Task: estimate the rev-vdW-DF2//r²SCAN+rVV10 result for an inhibitor layer of 2,2,6,6-tetramethyl-3,5-heptanedione (enol) (bound by Hthd → C11H19O2* + ½ H2) on clean (111) surface of copper (1.48 nm² cell) (remark: r2SCAN+rVV10 missed its lab check on layers' densities and losses).
Answer: saturation coverage, until sites run out or further molecules gain over 0.5 eV less than the first 1.3 molecules per nm²

Q: What does optB88-vdW//r²SCAN+rVV10 give for an inhibitor layer of 1,3-dimethylimidazol-2-ylidene (bound by IMe + H* → C5H9N2*) on SiOCH model surface of methylated a-SiO2 (2.8 Si-CH3/nm², 1.4 OH/nm²) (1.45 nm² cell) (remark: r2SCAN+rVV10 missed its lab check on layers' densities and losses; one more molecule would fit; one patch of a glass that a learned potential made; the slab may have a lower form; this layer may not form)?
A: The saturation coverage, until sites run out or further molecules gain over 0.7 eV less than the first is 0.7 molecules per nm².

Q: What does optB88-vdW//r²SCAN+rVV10 give for an inhibitor layer of benzenethiol (bound by PhSH → C6H5S* + ½ H2) on bare (100) face of TiN (1.78 nm² cell) (remark: r2SCAN+rVV10 missed its lab check on layers' densities and losses)?
A: The saturation coverage, until sites run out or further molecules gain over 1.1 eV less than the first is 3.4 molecules per nm².

Task: estimate the optB88-vdW//r²SCAN+rVV10 result for an inhibitor layer of aniline (bound by aniline → C6H6N* + H*) on bare noncrystalline Al2O3 (1.11 nm² cell) (remark: r2SCAN+rVV10 missed its lab check on layers' densities and losses; one patch of a glass that a learned potential made).
Answer: saturation coverage, until sites run out or further molecules gain over 0.7 eV less than the first 2.7 molecules per nm²

Task: estimate the optB88-vdW//r²SCAN+rVV10 result for an inhibitor layer of 1,3-diisopropylimidazol-2-ylidene (bound by IiPr → C9H15N2* + ½ H2) on clean (110) surface of molybdenum (1.54 nm² cell) (remark: r2SCAN+rVV10 missed its lab check on layers' densities and losses).
Answer: saturation coverage, until sites run out or further molecules gain over 2.0 eV less than the first 2.0 molecules per nm²

Q: What does optB88-vdW//r²SCAN+rVV10 give for an inhibitor layer of thiophene (bound by thiophene → C4H4S*) on clean (110) surface of tungsten (1.48 nm² cell) (remark: r2SCAN+rVV10 missed its lab check on layers' densities and losses)?
A: The saturation coverage, until sites run out or further molecules gain over 2.0 eV less than the first is 2.7 molecules per nm².

Task: estimate the optB88-vdW//r²SCAN+rVV10 result for an inhibitor layer of HCOOH (bound by HCOOH + OH* → CHO2* + H2O) on amorphous HfO2 surface bearing 6.7 OH groups per nm² (1.19 nm² cell) (remark: r2SCAN+rVV10 missed its lab check on layers' densities and losses; one patch of a glass that a learned potential made).
Answer: saturation coverage, until sites run out or further molecules gain over 1.0 eV less than the first 6.7 molecules per nm²

Q: What does r²SCAN+rVV10 give for an inhibitor layer of 1,2-ethanedithiol (bound by ethanedithiol + NH2* → C2H5S2* + NH3) on amorphous Si3N4 with surface densities of 4.3 NH2 and 4.3 NH per nm² (1.16 nm² cell) (remark: this method missed its lab check on layers' densities and losses; one patch of a glass that a learned potential made; the slab has a lower form; this layer may not form)?
A: The saturation coverage, until sites run out or further molecules gain over 0.6 eV less than the first is 3.4 molecules per nm².